Calculated properties

We ran PET-MAD-S 1.6 (machine-learned potential) on Ge$_5$Sn$_7$ (Cm) and found that its enthalpy of formation is 0.07 eV per atom. When FeCoB (Ima2) is calculated with DFT-LDA (remark: doubtful: it includes the strain energy of another functional's geometry), the enthalpy of formation is -0.40 eV per atom. We ran SevenNet-l3i5 (machine-learned potential) on C15 ZrZn$_2$ and found that its enthalpy of formation is -0.29 eV per atom. In experiments on ZrZn2 (Fd-3m), the formation enthalpy is -148 kJ/mol (298 K). We ran GGA-PBE on HfZr$_3$O$_8$ (R$\bar{3}$m) (at 7.5 GPa) and found that its calculated VBM–CBM gap is 3.44 eV.